formula, case, functional, remark, transition-state cell volume normalized per cation site [Å3], c/a ratio at the saddle point, calculated band gap (at the transition state) [eV]
"Ga and Gd co-doped wurtzite AlN (8.33% and 8.33% of cation sites, respectively)", "stress-free, one quasi-random Al40Ga4Gd4N48 cell, lowest unconstrained path found for polarization reversal in 48 formula units", r2SCAN+rVV10, 4f levels left out, 22.50, 1.619, 3.52